DFT results

When an O atom (bonded to 1 In, 1 Ga and 1 Zn; 2.70 Å from the defect) at an O vacancy holding one H (charge +1; as H on metal; the missing O was bonded to 1 In, 2 Ga and 1 Zn; nearest metals Ga at 1.8 Å, Zn at 2.1 Å, In at 2.3 Å, Ga at 2.3 Å and Ga at 3.4 Å) in amorphous InGaZnO4 is calculated with DFT (r2SCAN) (remark: not checked against measurements; a learned potential made the glass; without the cell's charged background, about 0.2 eV higher per unit of positive charge; with the core hole its sign may differ), the ΔEB(O 1s, initial state) with respect to the pristine-film O average is -0.26 eV and the initial-state O 1s core-level binding energy shift relative to the same atom in the defect-free structure is -0.12 eV.